First-principles data

formula	space group	system	theory	remark	result
trigonal GaBP2	P3m1, trigonal	(0001) plane strained biaxially by +0.8%	PBE+D3(BJ)	-	hole effective mass m_h* harmonically averaged over directions 0.324 mₑ; total energy per atom referenced to zero strain 1.377 meV/atom; mean in-plane stress σ_∥ (positive = tensile) 1.896 GPa
rhombohedral YAl3O6	R3, rhombohedral	+1.6% uniaxial strain parallel to [0001]	DFT-r2SCAN	doubtful	hole effective mass m_h* harmonically averaged over directions 2.133 mₑ